Simulation summary

## amorphous InGaZnO4 (a-InGaZnO4), O atom (bonded to 2 In, 1 Ga and 1 Zn; 3.30 Å from the defect) at an O vacancy (charge +2; the missing O was bonded to 2 Ga and 1 Zn; nearest metals Ga at 2.3 Å, Zn at 2.4 Å, Ga at 2.4 Å, Ga at 3.1 Å and In at 3.5 Å)
HSE06 on r²SCAN geometries results
remark: such values missed their lab check; a learned potential made the glass; the sign means little, as η is near 1
¹⁷O quadrupolar coupling constant C_Q: -1.89 MHz